{"formula": "free pair of neutral ruthenium and lanthanum atoms", "case": "lowest electronic state found, relative to the separate atoms", "xc": "scalar-relativistic MP2", "remark": "not checked against measurements; less sure, as one determinant describes the pair poorly; far from CCSD(T), as second order isn't enough", "energy relative to the separated atoms at R = 1.8 Å [eV]": -4.591, "energy relative to the separated atoms at R = 2 Å [eV]": -7.386}
{"formula": "wurtzite CoO(0001) with 5.7 bridging OH per nm² (a model of cobalt's native oxide)", "case": "reaction MoO2Cl2 → MoO2Cl* + Cl* at a full inhibitor layer of acetic acid (bound by AcOH + OH* → C2H3O2* + H2O; 5.7 per nm²), 1.40 nm² cell, gas at 10 Pa", "xc": "transition-state theory on rev-vdW-DF2//r2SCAN+rVV10", "remark": "not checked against measurements; from a constrained structure, not a true saddle; its electronic state is in doubt; other bonds change too; the product can fall back, so it assumes a further step that takes 1 s; this method nearly closes the oxide's gap; with estimated vibrations", "log10 of the site-normalized net reaction rate in s⁻¹ at 250 °C, with competing channels neglected": -20.6, "log10 of the site-normalized net reaction rate in s⁻¹ at 400 °C, with competing channels neglected": -18.9, "log10 of the site-normalized net reaction rate in s⁻¹ at 550 °C, with competing channels neglected": -17.8}
{"formula": "bare CoSi2(111) slab whose topmost trilayer is Si–Co–Si", "case": "surface Co atom (bonded to 7 Si, and to Cl of the adsorbate; 0.5 Å below the adsorbate-free surface's top heavy atom) beside reacted SiMe2Cl2 (split into C2H6ClSi (on Co) and Cl (on Co and Si)), coverage 0.91 per nm²", "xc": "PBEsol ΔSCF on r2SCAN+rVV10 geometries", "remark": "its lab check passed, but had no case like this; other products may be lower", "Co 2p3/2 binding energy shift relative to the substrate peak [eV]": -0.26}
{"formula": "gaseous BCl2OCHO", "xc": "ωB97X-D3(BJ)", "molecular dipole moment [D]": 2.14}
{"formula": "amorphous In-Ga oxide (In:Ga = 3:1)", "case": "O atom (bonded to 2 In and 1 Ga at 1.88 to 2.12 Å), defect-free, quenched sample 3", "xc": "HSE06 on r2SCAN geometries", "remark": "such values missed their lab check; a learned potential made the glass", "¹⁷O quadrupole coupling C_Q (eQV_zz/h) [MHz]": -4.16}
{"formula": "the reaction Al(N(CH3)2)(C2H5)* → Al(C2H5)* + N(CH3)2* on Al-terminated Al3Ta(110)", "xc": "rev-vdW-DF2", "remark": "this method puts whole depositions too far uphill", "reaction energy for separately adsorbed reactants and products [eV]": 0.52}
{"formula": "tetragonal LuOs2Si2", "sg": "#139", "xc": "r2SCAN+SOC + Boltzmann transport", "remark": "the same calculation in r2SCAN missed its lab check", "phonon-limited electrical resistivity along a at 295 K [μΩ·cm]": 27.2, "c-axis phonon-limited resistivity at 295 K [μΩ·cm]": 22.1, "average electrical resistivity over crystal directions at 295 K, phonon scattering only [μΩ·cm]": 25.3}
{"formula": "HNEtMe adsorbed on fluorinated monoclinic HfO2(-111), with 18.3 F per nm²", "case": "coverage 0.76 per nm², intact", "xc": "r2SCAN+rVV10", "remark": "the surface is metastable, as it has a lower form; a bond of the surface opens", "deformation energy of the surface [eV]": 1.14, "deformation energy of the adsorbate [eV]": 0.13, "interaction energy between the distorted adsorbate and distorted surface [eV]": -2.79, "Ec^nl contribution to E_ads [eV]": -0.23}
{"formula": "monoclinic (P21/c) HfO2 with Sr on 6.25% of the cation sites and compensating vacancies on 3.12% of the O sites", "case": "clamped to the polar phase's (001) plane at 0% biaxial strain, in its own lowest orientation, one quasi-random Hf30Sr2O62 cell", "xc": "r2SCAN+rVV10", "remark": "not checked against measurements", "average clamped static dielectric constant": 18.0, "static κ normal to the film at fixed strain, long axis out-of-plane, 2-fold axis in-plane": 15.5, "average high-frequency dielectric constant ε∞": 4.50, "lowest principal static dielectric constant at constant strain": 15.0, "intermediate principal component of the static permittivity tensor (clamped)": 18.4, "maximum principal value of the clamped static dielectric tensor (constant strain)": 20.6}
{"formula": "cubic Ir", "sg": "#225", "case": "Ir-site Sc at the (111) ISF", "xc": "PBEsol on r2SCAN geometries", "remark": "not checked against measurements", "segregation energy at the site closest to the fault plane (negative = bound) [eV]": -0.369}
{"formula": "4H-SiC", "sg": "P63mc", "case": "Ni on Si's site, 4H polytype, charge -1, spin 3/2, on the hexagonal site of Si, about C3v symmetry, nucleus: C with 4 Si at 1.88 to 1.89 Å, 4.75 Å from the atom with the most spin, mean of 3 alike", "xc": "r2SCAN on HSE06 geometries", "net unpaired spin inside the atomic Voronoi polyhedron [electrons]": 0.020}
{"formula": "aqueous cleavage of the Si-Cl bond of Si(OSiH3)3-Cl (a cluster model of SiO2 with leftover Cl) by HF", "case": "3 further explicit waters, etchant at 1 mol/L, direct path with no adduct", "xc": "r2SCAN-D4/SMD//B3LYP-D4", "remark": "this method missed its lab check", "Gibbs free energy barrier at 25 °C (largest rise from the reactants or any preceding minimum) [kJ/mol]": 49.9, "decadic logarithm of the Eyring–Polanyi rate per bond in s⁻¹ at 25 °C with etchant at 1 mol dm⁻³": 4.0}
{"formula": "Sn on Se's site in free-standing monolayer SnSe (puckered)", "xc": "HSE", "remark": "one charge is never the lowest in HSE06 (negative U); such values missed their lab check", "donor level (0/+) above Ev [eV]": 0.34, "donor level (0/+) below Ec [eV]": 1.26, "absolute (+1/0) transition level (vacuum level = 0) [eV]": -4.44}
{"formula": "gaseous AlC6H16NO in the saturated vapor over solid Al2(C2H6NO)2(Et)4 (C2H6NO has SMILES NCC[O-])", "case": "molecular crystal, space group P21/c, 2 formula units per primitive cell", "xc": "PBE0-D4//rev-vdW-DF2", "remark": "the same calculation in rev-vdW-DF2 missed its lab check on differences between like compounds; melting and decomposition are ignored; this method overstates metal-organics' vapor pressures, on average over tenfold", "equilibrium mole fraction at the temperature corresponding to a vapor pressure of 1 mmHg": 0.0033}
{"formula": "free-standing HfO2 slab (parent phase: monoclinic P21/c, orientation: (-111), cation layers: 6)", "case": "bare, doped with 2 In for Hf and 1 O vacancy per 44 Å² cell, dopants in the outermost cation layer", "xc": "PBEsol on r2SCAN+rVV10 geometries", "remark": "not checked against measurements", "solution energy (taking up bixbyite In2O3 and giving off monoclinic HfO2) [eV per In]": 0.072, "dopant-induced shift in the vacuum-level step ΔE_vac (dopant side minus far side) [eV]": -0.56}
{"formula": "thermal ALD of CuAl2 on Al-terminated θ-CuAl2(001) from [Cu(iPr-amd)]2, then AlI3, then H2", "case": "doses: 10 Pa for 2 s then 100 Pa for 10 s then 100 Pa for 10 s, with 5 s purges, iPr-amd: N,N'-diisopropylacetamidinate", "xc": "a mean-field microkinetic model on optB88-vdW//rev-vdW-DF2 (worse than guessing on published processes)", "remark": "this model missed its lab check; the precursor already loosens a ligand as it lands; the model has no sink for the precursor's carbon, so any that stays limits growth; saturation is unsure, as dense layers rebuild the surface; no growth of CuAl2; that may be false, as this functional puts deposition too far uphill", "net Al deposition per ALD cycle at 400 °C [atoms/nm²]": -0.0095, "net Cu deposition per ALD cycle at 400 °C [atoms/nm²]": -0.0051}
{"formula": "hydroxylated wurtzite ZnO(0001), with 5.6 bridging OH per nm²", "case": "C atom (in C2H3O2; bonded to 2 O and C) of reacted acetic acid (split into C2H3O2 (on Zn) and H (on O)), coverage 0.92 per nm²", "xc": "r2SCAN ΔSCF on r2SCAN+rVV10 geometries", "remark": "the slab has an unscreened polarization field; the slab's own field lowers the top's lines by roughly 0.2 eV against the substrate's; other products may be lower; less sure, as electrons probably drifted into a level that the hole pulls down", "C 1s binding energy (referenced to the vacuum level of the adsorbate-free surface, calibrated to one measured line) [eV]": 291.84}
{"formula": "tetragonal (P42/nmc) HfO2 with Y on 12.5% of the cation sites, Ce on 6.25% of the cation sites and compensating vacancies on 3.12% of the O sites", "case": "stress-free, one quasi-random Hf26Y4Ce2O62 cell", "xc": "HSE06 on r2SCAN+rVV10 geometries", "remark": "not checked against measurements; the tetragonal cell is distorted, and is tetragonal only on average", "computed band gap (counting any defect levels) [eV]": 3.62}
{"formula": "dissociation of adsorbed SiF2I2 into SiFI2* and F* on Si-terminated t-WSi2(112) (tetragonal)", "xc": "harmonic transition-state theory on RPBE//rev-vdW-DF2", "remark": "the surface itself rearranges; a lower path, on which other bonds change too, may exist", "log10(k_rev/s⁻¹) at 300 °C, per site at unit coverages": -7.0}
{"formula": "amorphous Al2O3 with 7.2 OH per nm²", "case": "reaction O-[C4H12NSi]* + MoOF4 → O-MoOF3* + [C4H12NSi]F at a full inhibitor layer of bis(dimethylamino)dimethylsilane (bound by SiMe2(NMe2)2 + H* → SiC4H12N* + C2H7N; 1.8 per nm²), 1.11 nm² cell, gas at 10 Pa", "xc": "transition-state theory on HSE06-D3(BJ)//r2SCAN+rVV10", "remark": "not checked against measurements; from a constrained structure, not a true saddle; one patch of a glass that a learned potential made; other bonds change too; the slab has a lower form; with estimated vibrations", "log10 of the rate constant from the adsorbed state in s⁻¹ at 400 °C": -0.9}
{"formula": "unimolecular decomposition CrOBr2⁻ → Br + CrOBr⁻ in vacuum", "xc": "ωB97M-V//ωB97X-D3(BJ)", "remark": "not checked against measurements; unsure, as CCSD(T) disagrees", "dissociation energy at 0 K [eV]": 3.99}
{"formula": "the third intermediate in the aqueous cleavage of the Si-N bond of Si(NH2)2F-NHSiH3 (a cluster model of silicon nitride) by two HF", "case": "3 further explicit waters, etchant at 1 mol/L, its parts already together, associative path; at this point: adduct", "xc": "ωB97M-V/SMD//B3LYP-D4", "Wiberg bond index (WBI) for the Si-N bond to the departing group": 0.62, "partial charge on the central Si from IAO population analysis [e]": 1.88, "net atomic charge of the leaving N from IAO population analysis [e]": -1.18}
{"formula": "bare Pt(111) vs. a-HfO2 (6.7 OH/nm²)", "case": "initial uptake of tetrakis(dimethylamido)hafnium with no inhibitor, precursor at 10 Pa", "xc": "transition-state theory on rev-vdW-DF2//r2SCAN+rVV10 (no better than guessing on published processes)", "remark": "this method missed its lab check on sticking probabilities; first steps on ideal surfaces, not a film's selectivity; one patch of a glass that a learned potential made; this approach missed its lab check on selectivity; uptake on Pt(111) may be too high", "log10 of the uptake selectivity for Pt(111) over HfO2 (ratio of rates) at 150 °C": 0.0, "log10 of the uptake selectivity for Pt(111) over HfO2 (ratio of rates) at 250 °C": 0.0, "log10 of the uptake selectivity for Pt(111) over HfO2 (ratio of rates) at 350 °C": 0.2}
{"formula": "2H-WS2", "case": "Ru replacing W (Ru_W)", "xc": "HSE", "remark": "a lower state may be missing", "lower end of the stable charge-state range [e]": -1}